Simulation summary

Compound; Case; Functional; Remark; Result
reaction Si3H8* → SiH3SiH2* + SiH3* on Si-terminated PtSi(011) (axes b < a < c) precovered with 4.4 PF3 per nm²; surface cell area 1.58 nm²; optB88-vdW//rev-vdW-DF2; "the same calculation in rev-vdW-DF2 missed its lab check on clean surfaces' barriers; the layer has a lower arrangement that the search missed; the layer rearranges into a lower form than its reference; the search may have missed a lower arrangement of the layer; only an estimate, as no saddle converged"; "transition-state energy referenced to the vapor-phase reactant -0.78 eV; difference in gas-referenced transition-state energy between the covered and clean surfaces (covered − clean) -0.87 eV"
HCHO(ads) → HCO(ads) + H(ads) on Ir(111) at a CO precoverage of 7.8 nm⁻²; surface cell area 1.03 nm²; RPBE//rev-vdW-DF2; "the layer rearranges into a higher form than its reference, and a lower one may exist; any barrier to entering the layer is left out; the saddle is mainly another motion than the bond's breaking"; transition-state energy referenced to the vapor-phase reactant 0.65 eV
the reaction Ni(tmeda)Cl2* → Ni(CH3N(CH2)CH2CH2N(CH3)CH3)Cl2* + H* on Al/Ni-terminated NiAl(110) precovered with 21.9 Ni per nm²; 1.64 nm² cell, tmeda: tetramethylethylenediamine; RPBE//rev-vdW-DF2; "may include the slab's own magnetism; the program warned about an electronic state; may be bound too weakly, as this method favours another spin"; "transition-state energy referenced to the vapor-phase reactant 0.15 eV; difference in gas-referenced transition-state energy between the covered and clean surfaces (covered − clean) -1.46 eV"
SiCl₄* dissociation into SiCl₃* and Cl* on Si-terminated NbSi₂(101̄2) with 16.9 preadsorbed Nb atoms per nm²; surface cell area 1.53 nm²; RPBE//rev-vdW-DF2; "the surface itself rearranges; the layer rearranges into a lower form than its reference; the layer is metastable; only an estimate, as no saddle converged; a reactant or product has no intact minimum"; "transition-state energy referenced to the vapor-phase reactant 0.04 eV; difference in gas-referenced transition-state energy between the covered and clean surfaces (covered − clean) -0.94 eV"
elementary step CH₃CH(CH₃)OH* → CH₃CH(CH₃)O* + H* on Cl-covered Mo(110) with 8.0 preadsorbed Cl atoms per nm²; surface cell area 1.12 nm²; r²SCAN+rVV10//rev-vdW-DF2; "the same calculation in rev-vdW-DF2 missed its lab check on clean surfaces' barriers; any barrier to entering the layer is left out"; transition-state energy referenced to the vapor-phase reactant 0.11 eV
reaction Ru(chd)(CO)3* → Ru(chd)(CO)2* + CO* on Ru(0001) precovered with 7.5 CO per nm²; 1.59 nm² cell, chd: 1,3-cyclohexadiene; RPBE//rev-vdW-DF2; -; "transition-state energy referenced to the vapor-phase reactant 0.87 eV; difference in gas-referenced transition-state energy between the covered and clean surfaces (covered − clean) 1.92 eV"
Ti(CH₃)Cl₃* → Ti(CH₃)Cl₂* + Cl* on Si-terminated C54-TiSi₂(111) (8.8 preadsorbed Si/nm²); surface cell area 1.36 nm²; RPBE//rev-vdW-DF2; -; "transition-state energy referenced to the vapor-phase reactant 0.95 eV; difference in gas-referenced transition-state energy between the covered and clean surfaces (covered − clean) -0.03 eV"
SiH₃Cl* dissociation into SiH₃* and Cl* on Si-terminated TaSi₂(101̄2) with 7.9 preadsorbed Br atoms per nm²; surface cell area 1.53 nm²; r²SCAN+rVV10//rev-vdW-DF2; "the same calculation in rev-vdW-DF2 missed its lab check on clean surfaces' barriers; the layer has a lower arrangement that the search missed; the surface itself rearranges; the layer rearranges into a higher form than its reference, and a lower one may exist; may include a further rebuilding of the surface"; transition-state energy referenced to the vapor-phase reactant 1.76 eV
the reaction Rh(C2H4)2(acac)* → Rh(CH3C(O)CHC(CH2)O)(C2H4)2* + H* on Rh(211) precovered with 1.7 acac per nm²; 1.78 nm² cell, acac: acetylacetonate; r²SCAN+rVV10//rev-vdW-DF2; "the same calculation in rev-vdW-DF2 missed its lab check on clean surfaces' barriers; any barrier to entering the layer is left out; the slab's lower magnetic state isn't used"; transition-state energy referenced to the vapor-phase reactant -1.31 eV
the reaction SiH4* → SiH3* + H* on Si-terminated CoSi2(111) precovered with 2.7 Me-amd per nm²; 1.49 nm² cell, Me-amd: N,N'-dimethylacetamidinate; rev-vdW-DF2; "this method missed its lab check on clean surfaces' barriers; the layer has a lower arrangement that the search missed; counts from the reactant's rearranged layer"; transition-state energy referenced to the vapor-phase reactant 0.35 eV
the reaction Ru(acac)2(CO)2* → Ru(CH3C(O)CC(CH3)O)(acac)(CO)2* + H* on Al-terminated RuAl(100) precovered with 1.9 acac per nm²; 1.61 nm² cell, acac: acetylacetonate; r²SCAN+rVV10//rev-vdW-DF2; "the same calculation in rev-vdW-DF2 missed its lab check on clean surfaces' barriers; any barrier to entering the layer is left out"; transition-state energy referenced to the vapor-phase reactant -3.25 eV
the reaction SiH4* → SiH3* + H* on Si-terminated tetragonal MoSi2(112) precovered with 9.7 F per nm²; 1.24 nm² cell; optB88-vdW//rev-vdW-DF2; "the same calculation in rev-vdW-DF2 missed its lab check on clean surfaces' barriers; the barrier may be too high, as the path starts above the reactants' lowest state; the surface itself rearranges; the layer rearranges into a higher form than its reference, and a lower one may exist; may include a further rebuilding of the surface"; "transition-state energy referenced to the vapor-phase reactant 0.67 eV; difference in gas-referenced transition-state energy between the covered and clean surfaces (covered − clean) 0.40 eV"
decomposition of SiH₃N(CH₃)₂* to SiH₂N(CH₃)₂* + H* over Co/Si-terminated CoSi(100) in the presence of preadsorbed atomic chlorine (8.5 atoms/nm²); surface cell area 1.17 nm²; optB88-vdW//rev-vdW-DF2; "the same calculation in rev-vdW-DF2 missed its lab check on clean surfaces' barriers; the surface itself rearranges; the layer rearranges into a higher form than its reference, and a lower one may exist; any barrier to entering the layer is left out"; transition-state energy referenced to the vapor-phase reactant 0.42 eV
the reaction Ni(EtCp)2* → Ni(cyclo[C(CHCH3)CHCHCHCH])(EtCp)* + H* on Ni/Si-terminated NiSi(111) precovered with 7.8 Ni per nm²; 1.54 nm² cell; r²SCAN+rVV10//rev-vdW-DF2; the same calculation in rev-vdW-DF2 missed its lab check on clean surfaces' barriers; transition-state energy referenced to the vapor-phase reactant -1.55 eV
reaction Ti(N(CH3)2)2Cl2* → Ti(N(CH3)2)Cl2* + N(CH3)2* on Al-terminated γ-TiAl(110) precovered with 7.3 Cl per nm²; surface cell area 1.37 nm²; r²SCAN+rVV10//rev-vdW-DF2; "the same calculation in rev-vdW-DF2 missed its lab check on clean surfaces' barriers; the layer has a lower arrangement that the search missed; the surface itself rearranges; counts from the reactant's rearranged layer; the top may be too high, as its layer is in a higher form than the reactant's; the search may have missed a lower arrangement of the layer; may include a further rebuilding of the surface; the layer is metastable; any barrier to entering the layer is left out; the slab's lower magnetic state isn't used"; transition-state energy referenced to the vapor-phase reactant -0.09 eV
the reaction HCl* → Cl* + H* on Si-terminated IrSi(011) (axes b < a < c) precovered with 12.7 F per nm²; 1.57 nm² cell; rev-vdW-DF2; "this method missed its lab check on clean surfaces' barriers; the layer has a lower arrangement that the search missed; the surface itself rearranges; counts from the reactant's rearranged layer; the search may have missed a lower arrangement of the layer; may include a further rebuilding of the surface; the layer is metastable; any barrier to entering the layer is left out; only an estimate, as no saddle converged; the top lies below the separated reactants or products"; transition-state energy referenced to the vapor-phase reactant -0.18 eV